Compound & Symmetry & System & Functional & Remark & Result \\
\hline
ordered Zn0.5Hg0.5S & P3m1 & in the ZnHgSe2 lattice & Stillinger-Weber (force field) & - & lowest q = 0 optical phonon frequency ν_opt (minus sign if imaginary) 44.38 cm⁻¹ \\
Zr6HfAl & P-6m2 & - & DFT-PBEsol & - & lowest q = 0 optical phonon frequency ν_opt (minus sign if imaginary) 74.57 cm⁻¹ \\
PtPbBiO6 & P312 & - & optB88-vdW & - & computed electronic band gap 0.00 eV \\
L12 Rh3V & - & -2.4% strain applied along the [001] axis & DFT-r2SCAN & without LO-TO splitting & highest Γ-point phonon frequency 243 cm⁻¹ \\